Simulation summary

Within r2SCAN, La6In5Sn (Immm) is found to have an electrons per atom (filled shells, In 5p) of 1.9, a band centre from the Fermi level (filled shells, In 5p) of -1.62 eV, an electrons per atom (filled shells, Sn 5s) of 1.4, a band centre from the Fermi level (filled shells, Sn 5s) of -7.35 eV, an electrons per atom (filled shells, Sn 5p) of 2.7 and a band centre from the Fermi level (filled shells, Sn 5p) of -2.01 eV.

Ac$_{4}$F$_{2}$O$_{2}$S$_{3}$ (P$\bar{3}$m1, trigonal) was studied in r2SCAN + spin-orbit coupling, where its valence spin splitting equals 0.00 meV, its valence spin splitting coefficient α equals 0.00 eV Å, its conduction spin splitting equals 0.00 meV and its conduction spin splitting coefficient α equals 0.00 eV Å.

Ge$_{2}$Ni$_{4}$Sc$_{3}$Si$_{2}$ (Immm, orthorhombic) was studied in r2SCAN, where its electrons per atom (filled shells, Sc 3d) equals 1.9, its band centre from the Fermi level (filled shells, Sc 3d) equals -2.30 eV, its electrons per atom (filled shells, Ni 3d) equals 8.9, its band centre from the Fermi level (filled shells, Ni 3d) equals -2.19 eV, its electrons per atom (filled shells, Ge 4s) equals 1.4 and its band centre from the Fermi level (filled shells, Ge 4s) equals -9.53 eV.

As$_{2}$InK$_{2}$ (C2/m, monoclinic) was studied in r2SCAN+rVV10, where its absorption of a small sphere in water (400 to 700 nm) equals 7.7 μm²/μm³ and its absorption of a small sphere in water (700 to 1350 nm) equals 2.0 μm²/μm³.

AlLaMgNi (Cmc2$_{1}$, orthorhombic) was studied in r2SCAN, where its formation energy equals -0.40 eV per atom.

AlCaGa$_{2}$Pd (Imm2, orthorhombic) was studied in r2SCAN, where its bulk modulus equals 79 GPa.

Within r2SCAN+rVV10, RbZnAuS2 (Cmme) is found to have an electron mass (along a) of 0.49 m_e, an electron mass (along c) of 0.51 m_e and an electron mass (along b) of 0.52 m_e.

Within r2SCAN + spin-orbit coupling, C$_{22}$H$_{30}$O$_{4}$S$_{2}$Si$_{2}$ (P$\bar{1}$, triclinic) is found to have a valence spin splitting of 0.00 meV, a valence spin splitting coefficient α of 0.00 eV Å, a conduction spin splitting of 0.00 meV and a conduction spin splitting coefficient α of 0.00 eV Å.

HfNTiZn (Cmcm, orthorhombic) was studied in r2SCAN, where its calculated band gap equals 0.00 eV.

CrF$_{4}$Mn (P2$_{1}$/c, monoclinic) was studied in HSE06, where its calculated band gap equals 3.60 eV.

FO$_{2}$Pa (P3m1, trigonal) was studied in r2SCAN, where its mean Bader charge (Pa) equals 3.09 e, its mean Bader charge (O) equals -1.17 e and its mean Bader charge (F) equals -0.75 e.

Within r2SCAN, Y9Mg5Ni4 (P4/mmm) is found to have a calculated band gap of 0.00 eV.